Calculated properties

At the r2SCAN+rVV10 level, NiO2F2 in P-1, #2 (remark: doubtful) shows a direction-averaged hole mass m_h (harmonic mean) of 3.950 mₑ.
According to r2SCAN-L, the strontium calcium sulfide SrCaS2 in R-3m, #166 has a formation energy from the elements of -2.4 eV/atom.
According to r2SCAN+SOC, Ti3W2V in P4/mmm (remark: not the ground state; doubtful) has a density of states within about 0.2 eV of the Fermi energy of 1.762 states/eV per atom.
At the PET-MAD-S 1.6 (machine-learned potential) level, the osmium germanide OsGe in P213, #198 shows a formation energy from the elements of 0.1 eV/atom.
At the AM05 level, TaTiMo3 in I4mm shows a density of states within about 0.2 eV of the Fermi energy of 0.832 states/eV per atom.
According to r2SCAN, Ga2BAs2Sb in Imm2 has a formation energy from the elements of -0.2 eV/atom.
According to vdW-DF3-opt2, Al3NPAs in Imm2, #44 has an average electron effective mass of 0.15 mₑ.
According to HISS, intermetallic LuRhPtAu in Pmmm, #47 has a lowest zone-center optical phonon frequency (negative if imaginary) of 99.72 1/cm.
According to r2SCAN, CdPb3S2Se2 in R3m, #160 (-4.5% uniaxial strain along [11-20]) (remark: without LO-TO splitting) has a highest optical phonon frequency at Γ of 250 1/cm.
At the HSE06 level, Mg2GeO4 in Imma, #74 (+1% uniaxial strain along [001]) shows a unit-cell parameter a of 5.804 Å, a cell parameter along the b axis of 11.73 Å, a lattice parameter c of 8.474 Å, a ρ of 4.266 g cm⁻³, a mean distance to the closest neighbouring atom of 1.861 Å and a shortest Mg nearest-neighbour distance of 2.035 Å. When unstrained Mg2GeO4 (olivine, Pnma) is measured, the density is 4.04 g/cm³.
According to PET-OMat-S (machine-learned potential), In3GaAs3Sb in Cm, #8 has an atomic volume of 30 A^3/atom.
According to r2SCAN, the cesium lead selenide CsPbSe3 in P-1, #2 has a ρ of 4.955 g cm⁻³, a mean distance to the closest neighbouring atom of 2.774 Å, a unit-cell parameter a of 7.324 Å, a cell parameter along the b axis of 7.748 Å, a lattice parameter c of 8.325 Å and an average distance from the Pb site to its 5 nearest neighbors of 3.040 Å.
At the PBEsol level, the lead copper gold oxide Pb2CuAuO4 in P4/mmm, #123 (on the lattice of Ba2CuAuO4) (remark: without LO-TO splitting) shows a highest optical phonon frequency at Γ of 602 1/cm.
At the PET-OMat-S (machine-learned potential) level, the vanadium titanium oxide V2TiO5 in Cmcm, #63 shows a G_VRH of 66.05 GPa, a VRH Young's modulus of 175.8 GPa, a Poisson's ratio ν_H in the Hill approximation of 0.331, a speed of sound (longitudinal, polycrystalline) of 8.086 km s⁻¹, an aggregate shear-wave velocity V_S of 4.065 km s⁻¹ and a θ_D^el of 594.0 K.
According to HSE06, Zn2CdMgBa2Se6 in C2/m, #12 (+1.6% biaxial strain in the (010) plane, other dimensions held) has a calculated minimum direct energy gap of 2.823 eV.
According to LDA, Zn3MgS2Te2 in R3m, #160 has a θ_D^el of 210.2 K.